| Formula | Symmetry | Case | Theory | Remark | Result | lab value |
|---|---|---|---|---|---|---|
| HfZrO4 | P-4m2 | interstitial K | r²SCAN, against HSE06's band edges | - | defect's donor level, below the conduction-band bottom 1.12 eV; defect's deepest level, from the nearer band edge 1.12 eV; defect's acceptor level, above the valence-band top 5.37 eV | - |
| ZrCu2Cd(210) surface | Fm-3m, No. 225 | - | r2SCAN | - | work function 3.79 eV | - |
| inverse spinel NiFe2O4 | Imma, No. 74 | - | r²SCAN+U | - | shear modulus 76 GPa; Young's modulus 202 GPa | NiFe2O4 (Fd-3m): shear modulus 73.4 GPa (polycrystal, 298 K), Young's modulus 180 GPa |
| Cd2Sn2As3P | C2, No. 5 | - | HSEsol | - | theoretical band gap 0.50 eV | - |
| double perovskite Ca2FeTaO6(10-1) surface | - | - | r²SCAN+U | - | adsorption energy of H on an anion -1.31 eV | - |
| CaNi3 | R-3m, No. 166 | - | LDA | - | formation energy -0.19 eV/atom | - |
| ThIr3 | Pm-3m | (111) surface | r2SCAN | - | surface energy 1.93 J/m2 | - |
| HoMn6Ge6 | P6/mmm, No. 191 | - | r2SCAN | 4f moments left out | largest atomic moment 2.45 μB; magnetisation 0.00 T; size of the spin polarisation at Fermi level 0.00 %; lead of parallel spins over the best other order -19 meV per magnetic atom | - |
| Bi4O7 | P-1 | - | HSE06 | - | complexity factor of the electrons in HSE06 1.5; electron mass in HSE06, in the lightest direction 0.64 mₑ; electron mass in HSE06, in the heaviest direction 2.88 mₑ; least vertical distance from the electrons' band to the next, near its edge, in HSE06 1.01 eV; assured complexity factor of the electrons in HSE06 1.5; assured density-of-states mass of the electrons in HSE06 1.48 mₑ | - |
| FeIn31Sn16Se16 | P2, No. 3 | - | r²SCAN+rVV10 | - | density 5.47 g/cm³; cohesive energy 3.16 eV/atom | - |
| MgSi | P21/m, No. 11 | Ir in dilute solid solution | r2SCAN | - | heat of solution of Ir -1.45 eV; heat of solution of Ir at saturation 0.51 eV; change of volume by one atom of Ir 1.9 Å³ | - |
| perovskite SrHfS3 | Pnma | - | HSE06 | - | theoretical least direct gap 2.32 eV; theoretical band gap with spin-orbit coupling 2.22 eV | - |